First-principles data

At the DFT (PBEsol) level, a (0001)-oriented surface of hexagonal Mn₃Sn (P6₃/mmc) (6.4 Å film) shows a surface formation energy of 1.93 J m-2.